When a SnS-type SnGeSeTe monolayer in which Ge and Se sit on the upper side and Sn and Te on the lower side (in a form with no polar shift, on the polar form's lattice) is calculated with r²SCAN+rVV10 (remark: not checked against measurements; the gap closes away from the polar form, so it's sensitive to the k-mesh), the energy relative to the polar form is 441.70 meV per 4-atom cell.